DFT results

Calculations on the (01-15) surface of Sc3S2 in R-3m (ending in Sc over S, Sc and S) with DFT (r2SCAN) yield an outer atoms move out from slab middle (Sc) of -0.26 Å.
With DFT (r2SCAN), we obtain for a random solid solution of Sc(Ru0.25Mn0.75)2 in P63/mmc, hexagonal a mean nearest neighbour distances (Ru–Ru) of 2.66 Å, a mean nearest neighbour distances (Ru–Mn) of 2.59 Å and a mean nearest neighbour distances (Mn–Mn) of 2.61 Å.